DFT results

When tetragonal Ca$_4$Ga$_8$SnGe$_3$ (space group I4/mmm, No. 139) is calculated with OFR2 (remark: doubtful: it includes the strain energy of another functional's geometry), the energy of mixing from CaGa2Sn and CaGa2Ge in the P4/mmm structure is 1.555 meV/atom.